Simulation summary

* C16H11ClOSe (space group P-1): r2SCAN+rVV10 shifted to the HSE06 gap refractive index at long wavelengths 1.90, electronic permittivity 3.63, refractive index at 589 nm 1.98, birefringence at long wavelengths 0.292, birefringence at 589 nm 0.339, Abbe number 15
* KZn(CO3)F (space group P-6c2): r2SCAN shifted to the HSE06 gap refractive index at long wavelengths 1.56, electronic permittivity 2.44, refractive index at 589 nm 1.57, birefringence at long wavelengths 0.115, birefringence at 589 nm 0.121, Abbe number 71
* ZnNdPO (space group R-3m): r2SCAN shifted to the HSE06 gap refractive index at long wavelengths 2.77, electronic permittivity 7.69, refractive index at 589 nm 3.02, birefringence at long wavelengths 0.011, birefringence at 589 nm 0.043, onset of direct absorption at 1 per μm 2.69 eV
* 8H-BaMnO3 (space group P63/mmc): r2SCAN+U shifted to the HSE06 gap refractive index at long wavelengths 2.25, electronic permittivity 5.05, refractive index at 589 nm 2.35, birefringence at long wavelengths 0.166, birefringence at 589 nm 0.198, Abbe number 15
* BiMgCa2Sb (space group Cmc21): r2SCAN shifted to the HSE06 gap with spin–orbit coupling refractive index at long wavelengths 3.25, electronic permittivity 10.5, refractive index at 589 nm 4.18, birefringence at long wavelengths 0.104, birefringence at 589 nm 0.330, onset of direct absorption at 1 per μm 1.34 eV
* GaNaPH (space group P3m1): r2SCAN shifted to the HSE06 gap refractive index at long wavelengths 2.48, electronic permittivity 6.16, refractive index at 589 nm 2.67, birefringence at long wavelengths 0.322, birefringence at 589 nm 0.417, Abbe number 10
* K5CoO2S (space group P4/mmm): r2SCAN+rVV10 shifted to the HSE06 gap refractive index at long wavelengths 1.78, electronic permittivity 3.16, refractive index at 589 nm 1.91, birefringence at long wavelengths 0.085, birefringence at 589 nm 0.212, onset of direct absorption at 1 per μm 2.36 eV
* double perovskite IrCaSr2O6: r2SCAN shifted to the HSE06 gap refractive index at long wavelengths 2.31, electronic permittivity 5.32, refractive index at 589 nm 2.74, birefringence at long wavelengths 0.061, birefringence at 589 nm 0.236, onset of direct absorption at 1 per μm 2.22 eV